AuRuNb6 (Pm-3, #200), point defect Au_Ru (q = 0), supercell size: 32 atoms, reference: pure elements by r2SCAN+SOC => defect formation enthalpy ΔH_f 0.38 eV
PtSe (P42/m, #84), point defect Se_Pt (q = 0) (site 1 of 3), 32-atom host supercell, Se-rich regime by LAK (remark: doubtful: it includes the strain energy of another functional's geometry) => defect formation enthalpy ΔH_f 1.22 eV
TaV2Ru (F-43m), neutral Ta vacancy, 32-atom cell, from the pure elements by DFT-PBEsol => defect formation enthalpy ΔH_f 3.73 eV
Sr4Zn3Ge (Pmm2), neutral Zn interstitial, 32-atom cell, from the pure elements by vdW-DF (remark: doubtful: it includes the strain energy of another functional's geometry) => defect formation enthalpy ΔH_f 0.73 eV
PtMn2Cr (P4/mmm, #123), point defect O_i (q = 0), supercell size: 32 atoms, reference: pure elements by DFT-PBEsol (remark: doubtful) => defect formation enthalpy ΔH_f -2.81 eV
Nb12Pd3In (Pmmm), neutral Nb vacancy (site 4 of 5), 32-atom cell, from the pure elements by PET-OMAD-S (machine-learned potential) => defect formation enthalpy ΔH_f 2.18 eV
Cu3Au2 (R-3m, #166), point defect V_Au (q = 0), 35-atom host supercell, Cu-rich regime by MACE-MPA-0 (machine-learned potential) => defect formation enthalpy ΔH_f 1.33 eV
InAgZr6 (Pm-3, #200), point defect V_Zr (q = 0), supercell size: 32 atoms, reference: pure elements by PET-OMat-S (machine-learned potential) => defect formation enthalpy ΔH_f 2.13 eV
Fe2ZrSr3O9 (P-3m1, #164), point defect V_O (q = 0) (next to 1 Fe and 1 Zr), supercell size: 45 atoms, reference: pure elements by BEEF-vdW (remark: doubtful: it includes the strain energy of another functional's geometry) => defect formation enthalpy ΔH_f 2.04 eV
ordered Mg0.5Zn0.5GaAlO4 (Imm2, #44), point defect Ga_Al (q = 0), supercell size: 28 atoms, reference: pure elements by DFT-PBEsol => defect formation enthalpy ΔH_f 2.93 eV
MgZn2S2Te (P3m1), neutral Mg-on-Zn antisite (next to 1 S and 3 Te), 54-atom cell, from the pure elements by DFT-r2SCAN => defect formation enthalpy ΔH_f -0.73 eV
SnCuAgTe3 (P21/m, #11), point defect V_Cu (q = 0), supercell size: 24 atoms, reference: pure elements by DFT-PBEsol => defect formation enthalpy ΔH_f 0.44 eV
ZnAg5Mg (P4/mmm, #123), point defect Ag_Mg (q = 0), supercell size: 28 atoms, reference: pure elements by DFT (LDA) (remark: doubtful: it includes the strain energy of another functional's geometry) => defect formation enthalpy ΔH_f 0.80 eV
Si (silicon) (P2221, #17), point defect H_i (q = 0), supercell size: 72 atoms, reference: pure elements by r2SCAN+rVV10 => defect formation enthalpy ΔH_f 1.40 eV
InTl2Fr (P21/m, #11), point defect V_In (q = 0), supercell size: 32 atoms, reference: pure elements by SG4 (remark: doubtful: it includes the strain energy of another functional's geometry) => defect formation enthalpy ΔH_f 0.47 eV
MgPtAu6 (C2/m), neutral Mg vacancy, 32-atom cell, from the pure elements by AM05 (remark: doubtful: it includes the strain energy of another functional's geometry) => defect formation enthalpy ΔH_f 3.29 eV